orthorhombic NaGd₂Se₃ (#71) was studied in HSE06, where its phonon mean free path at 50% cumulative lattice thermal conductivity at room temperature (BTE, HSE06) equals 90.8 nm and its τ_4ph⁻¹/τ_tot⁻¹ for heat-carrying phonons at room temperature (HSE06, Boltzmann equation) equals 8.6 %.

Within HSE06, monoclinic Cu₂GaTe₃ (#9) is found to have a phonon mean free path at 50% cumulative lattice thermal conductivity at room temperature (BTE, HSE06) of 135.0 nm and a τ_4ph⁻¹/τ_tot⁻¹ for heat-carrying phonons at room temperature (HSE06, Boltzmann equation) of 18.5 %.

rhombohedral ScInTe₂ (#166) was studied in HSE06, where its phonon mean free path at 50% cumulative lattice thermal conductivity at room temperature (BTE, HSE06) equals 6.7 nm and its Γ_4ph/Γ_total of heat-carrying phonons (HSE06, 300 K) equals 21.51 %.

Within HSE06, trigonal NiTiTeO₆ (#163) is found to have a phonon mean free path at 50% cumulative lattice thermal conductivity at room temperature (BTE, HSE06) of 29.5 nm, a τ_4ph⁻¹/τ_tot⁻¹ for heat-carrying phonons at room temperature (HSE06, Boltzmann equation) of 7.0 % and a HSE06 lattice thermal conductivity for 50 nm grains normalized to the bulk value at room temperature of 61.3 %.

Within HSE06, double perovskite Ba2MnWO6 (Fm-3m) is found to have a phonon mean free path at 50% cumulative lattice thermal conductivity at room temperature (BTE, HSE06) of 8.2 nm and a τ_4ph⁻¹/τ_tot⁻¹ for heat-carrying phonons at room temperature (HSE06, Boltzmann equation) of 15.3 %.

monoclinic NiWO₄ was studied in HSE06, where its phonon mean free path at 50% cumulative lattice thermal conductivity at room temperature (BTE, HSE06) equals 30.4 nm and its τ_4ph⁻¹/τ_tot⁻¹ for heat-carrying phonons at room temperature (HSE06, Boltzmann equation) equals 3.8 %.

triclinic Cu₃Mo₂O₈(OH)₂ (#2) was studied in HSE06, where its phonon mean free path at 50% cumulative lattice thermal conductivity at room temperature (BTE, HSE06) equals 5.4 nm and its τ_4ph⁻¹/τ_tot⁻¹ for heat-carrying phonons at room temperature (HSE06, Boltzmann equation) equals 31.0 %.

CoSn(BO3)2 (R-3) was studied in HSE06, where its phonon mean free path at 50% cumulative lattice thermal conductivity at room temperature (BTE, HSE06) equals 51.5 nm and its τ_4ph⁻¹/τ_tot⁻¹ for heat-carrying phonons at room temperature (HSE06, Boltzmann equation) equals 4.0 %.

Within HSE06, monoclinic CaVSi₂O₆ (#15) is found to have a phonon mean free path at 50% cumulative lattice thermal conductivity at room temperature (BTE, HSE06) of 18.2 nm and a τ_4ph⁻¹/τ_tot⁻¹ for heat-carrying phonons at room temperature (HSE06, Boltzmann equation) of 12.2 %.

alpha-Cu₃V₂O₈ (#2) was studied in HSE06, where its phonon mean free path at 50% cumulative lattice thermal conductivity at room temperature (BTE, HSE06) equals 25.5 nm and its τ_4ph⁻¹/τ_tot⁻¹ for heat-carrying phonons at room temperature (HSE06, Boltzmann equation) equals 10.2 %.

CaCoSi₂O₆ pyroxene was studied in HSE06, where its phonon mean free path at 50% cumulative lattice thermal conductivity at room temperature (BTE, HSE06) equals 21.5 nm and its τ_4ph⁻¹/τ_tot⁻¹ for heat-carrying phonons at room temperature (HSE06, Boltzmann equation) equals 8.2 %.

Within HSE06, spinel Ni₂GeO₄ is found to have a phonon mean free path at 50% cumulative lattice thermal conductivity at room temperature (BTE, HSE06) of 188.6 nm and a Γ_4ph/Γ_total of heat-carrying phonons (HSE06, 300 K) of 3 %.

Within HSE06, triclinic CaFeV(P₂O₇)₂ (#1) is found to have a phonon mean free path at 50% cumulative lattice thermal conductivity at room temperature (BTE, HSE06) of 32.1 nm and a τ_4ph⁻¹/τ_tot⁻¹ for heat-carrying phonons at room temperature (HSE06, Boltzmann equation) of 11.1 %.

Within HSE06, monoclinic Ca₂LaRuO₆ (#7) is found to have a phonon mean free path at 50% cumulative lattice thermal conductivity at room temperature (BTE, HSE06) of 24.8 nm and a τ_4ph⁻¹/τ_tot⁻¹ for heat-carrying phonons at room temperature (HSE06, Boltzmann equation) of 16.3 %.

Within HSE06, AuCrSe2 (R-3m) is found to have a phonon mean free path at 50% cumulative lattice thermal conductivity at room temperature (BTE, HSE06) of 86.9 nm and a τ_4ph⁻¹/τ_tot⁻¹ for heat-carrying phonons at room temperature (HSE06, Boltzmann equation) of 15.2 %.

Within HSE06, monoclinic SrLaMgRuO₆ (#7) is found to have a phonon mean free path at 50% cumulative lattice thermal conductivity at room temperature (BTE, HSE06) of 56.6 nm and a τ_4ph⁻¹/τ_tot⁻¹ for heat-carrying phonons at room temperature (HSE06, Boltzmann equation) of 6.0 %.

rhombohedral CrF₃ (#167) was studied in HSE06, where its phonon mean free path at 50% cumulative lattice thermal conductivity at room temperature (BTE, HSE06) equals 17.6 nm and its τ_4ph⁻¹/τ_tot⁻¹ for heat-carrying phonons at room temperature (HSE06, Boltzmann equation) equals 7.8 %.

orthorhombic Al₄SnO₇ (#31) was studied in HSE06, where its phonon mean free path at 50% cumulative lattice thermal conductivity at room temperature (BTE, HSE06) equals 81.7 nm and its τ_4ph⁻¹/τ_tot⁻¹ for heat-carrying phonons at room temperature (HSE06, Boltzmann equation) equals 10.3 %.

Within HSE06, orthorhombic Rb₂Mn₃Te₄ (#72) is found to have a phonon mean free path at 50% cumulative lattice thermal conductivity at room temperature (BTE, HSE06) of 7.8 nm and a τ_4ph⁻¹/τ_tot⁻¹ for heat-carrying phonons at room temperature (HSE06, Boltzmann equation) of 22.3 %.

orthorhombic Lu₂BeO₄ (#62) was studied in HSE06, where its phonon mean free path at 50% cumulative lattice thermal conductivity at room temperature (BTE, HSE06) equals 9.2 nm, its directionally averaged lattice thermal conductivity κL of the isotopically pure crystal at room temperature from the HSE06 phonon BTE equals 2.56 W/m·K and its τ_4ph⁻¹/τ_tot⁻¹ for heat-carrying phonons at room temperature (HSE06, Boltzmann equation) equals 14.2 %.

tetragonal Sr₂Sc₂Ge₂O (#139) was studied in HSE06, where its phonon mean free path at 50% cumulative lattice thermal conductivity at room temperature (BTE, HSE06) equals 31.0 nm and its τ_4ph⁻¹/τ_tot⁻¹ for heat-carrying phonons at room temperature (HSE06, Boltzmann equation) equals 7.2 %.

Within HSE06, Pd5AgTe (P4/mmm) is found to have a phonon mean free path at 50% cumulative lattice thermal conductivity at room temperature (BTE, HSE06) of 9.0 nm and a τ_4ph⁻¹/τ_tot⁻¹ for heat-carrying phonons at room temperature (HSE06, Boltzmann equation) of 8.0 %.

Within HSE06, Mg2AlCr3S8 (R-3m) is found to have a phonon mean free path at 50% cumulative lattice thermal conductivity at room temperature (BTE, HSE06) of 140.6 nm and a τ_4ph⁻¹/τ_tot⁻¹ for heat-carrying phonons at room temperature (HSE06, Boltzmann equation) of 4.1 %.

Within HSE06, Co4ZnGa11 (P2/m) is found to have a phonon mean free path at 50% cumulative lattice thermal conductivity at room temperature (BTE, HSE06) of 32.9 nm and a τ_4ph⁻¹/τ_tot⁻¹ for heat-carrying phonons at room temperature (HSE06, Boltzmann equation) of 7.2 %.